First-principles data

| compound | symmetry | case | functional | remark | result |
|---|---|---|---|---|---|
| face-centered cubic palladium | - | - | r²SCAN | - | density of states within about 0.2 eV of the Fermi level 2.069 states/eV per atom; mean Fermi velocity 2.900 10⁵ m/s |
| Nb₄SiCN₂ | C2/m | +1.5% isotropic strain within the (001) plane | PBE | - | density of states within about 0.2 eV of the Fermi level 0.393 states/eV per atom; energy relative to the unstrained cell 6.538 meV/atom; mean in-plane stress, positive in tension 5.257 GPa |
| InCo₂Zr₂ | P4/mbm | uniaxial [100] strain of -3% | PBEsol | doubtful: the k-mesh, or the interpolation on it, may be too coarse | density of states within about 0.2 eV of the Fermi level 0.916 states/eV per atom |
| Al₂Zr₅C₃ | R3̄m | +1.6% isotropic strain within the (112̄0) plane | AM05 | - | density of states within about 0.2 eV of the Fermi level 0.311 states/eV per atom |
| Ni₂Pt₂SiGe₃ | Pm | +3% isotropic strain within the (010) plane | LDA | - | density of states within about 0.2 eV of the Fermi level 0.334 states/eV per atom |
| Ni₂KSe₂ | I4/mmm | - | AM05 | - | density of states within about 0.2 eV of the Fermi level 1.110 states/eV per atom |
| Heusler AlCu₂Zr | Fm3̄m | - | PBE | - | density of states within about 0.2 eV of the Fermi level 0.325 states/eV per atom; mean Fermi velocity 6.984 10⁵ m/s |
| ordered Ta₀.₆Nb₀.₄N | Amm2 | -0.5% isotropic strain within the (001) plane | optB88-vdW | - | density of states within about 0.2 eV of the Fermi level 0.064 states/eV per atom |
| ZrHfSiGe | Pm | -1% isotropic strain within the (001) plane | LDA | - | density of states within about 0.2 eV of the Fermi level 0.310 states/eV per atom |
| ordered NiS₀.₅Se₀.₅ | P6̄m2 | pressure: 4.5 GPa | SCAN | - | density of states within about 0.2 eV of the Fermi level 0.577 states/eV per atom; mean Fermi velocity 3.907 10⁵ m/s |
| SbNbAs₂Cl₂ | P3m1 | - | LDA | - | density of states within about 0.2 eV of the Fermi level 0.702 states/eV per atom |
| tetragonal RuNb | - | - | revPBE+SOC | - | density of states within about 0.2 eV of the Fermi level 1.220 states/eV per atom; mean Fermi velocity 4.424 10⁵ m/s |